We ran HSE06 on the oxygen–oxygen complex (O<sub>i</sub>–O<sub>i</sub>) in β-Ga<sub>2</sub>O<sub>3</sub> (C2/m) (charge -1, spin 1/2, about Ci symmetry, nucleus: Ga with 6 O at 1.94 to 2.11 Å, 4.26 Å from the atom with the most spin, mean of 2 alike) (remark: this charge is never the stable one) and found that its ⁶⁹Ga quadrupolar coupling constant C<sub>Q</sub> is -14.1 MHz, its EFG asymmetry parameter η is 0.75, its spin density integrated over the atom's Voronoi cell is 0.002 electrons, its N<sub>p</sub>↑ − N<sub>p</sub>↓ in the atom's PAW sphere is 0.001 electrons and its integrated d spin density inside the atomic PAW sphere is 0.001 electrons.
We ran HSE06 on the iron–vacancy complex (Fe<sub>Ga</sub>–v<sub>N</sub>) in wurtzite GaN (charge +1, spin 5/2, about Cs symmetry, nucleus: Ga with 4 N at 1.94 to 1.95 Å, 3.2 Å from the atom with the most spin) and found that its ⁶⁹Ga quadrupolar coupling constant C<sub>Q</sub> is 3.86 MHz, its EFG asymmetry parameter η is 0.81, its spin density integrated over the atom's Voronoi cell is 0.013 electrons, its local s-channel spin population (PAW-sphere projection) is 0.003 electrons, its N<sub>p</sub>↑ − N<sub>p</sub>↓ in the atom's PAW sphere is 0.007 electrons and its integrated d spin density inside the atomic PAW sphere is 0.004 electrons.
We ran r²SCAN on HSE06 geometries on Co on Ga's site in InGaZnO4 (P2/m) (Ga and Zn ordered in rows, charge 0, spin 2, about Cs symmetry, nucleus: Ga with 5 O at 1.88 to 2.10 Å, 3.08 Å from the atom with the most spin) and found that its ⁶⁹Ga quadrupolar coupling constant C<sub>Q</sub> is 5.57 MHz and its spin density integrated over the atom's Voronoi cell is -0.002 electrons.